crystal & space group & case & theory & remark & result \\
\hline
cubic ordered Mg$_{0.25}$Zn$_{0.75}$Se & No. 215 & W in an interstitial position, ordered alloy & DFT (r2SCAN) & this charge state isn't settled & net atomic charge of W from Bader analysis, defect charge state 0 0.53 e; net atomic charge of W from Bader analysis, defect charge state -1 0.47 e \\
W on Mo's site in a stack of monoclinic HfO2(010) between Mo(110) electrodes with 5.6 more O per nm² & - & at interface 1 in the electrode's terminating plane, bound to 9 Mo + 2 O, defect density 9.4×10¹³ per cm² & hybrid DFT (HSE06) & one site in one model & QTAIM atomic charge of W 0.47 e \\